Simulation summary

* W2RhCo (space group I4/mmm): SOGGA density of states N(E) averaged over approximately EF ± 0.4 eV 0.618 states/eV per atom
* Nb5W4Al (space group P4/mmm), v_W^0 (14-fold site), simulation box of 40 atoms: r2SCAN density of states N(E) averaged over approximately EF ± 0.4 eV 0.668 states/eV per atom
* CuSnSb2 (space group I-42d), (110) surface plane, 4.3 Å thick film: PET-OMAD-S (machine-learned potential) specific surface energy 0.41 J/m^2
* MgMnP (space group P4/nmm), (100) surface plane, 5.6 Å thick film: PBEsol specific surface energy 1.52 J/m^2